Formula	System	Method	Result
CF₃ on Co(0001)	-	rev-vdW-DF2	shortest C-Co distance (adsorbate C, surface Co) 1.95 Å; longest fluorine-carbon bond length in the adsorbate 1.39 Å
CH₂/CoSi₂(111), clean surface, Si-Co-Si trilayer termination	coverage 0.91 × 10¹⁴ cm⁻², molecular state	r2SCAN+rVV10	shortest adsorbate–surface C–Co distance 2.08 Å; shortest adsorbate–surface C–Si distance 1.83 Å; largest Δd(C-H) on adsorption 0.010 Å